Computed values

Within PBE+U, CaCoF4 in No. 15 is found to have a formation energy of -3.3 eV/atom.
Within DFT (PBEsol), CoNi4Pt3Si8 in No. 8 is found to have a formation energy of -0.7 eV/atom.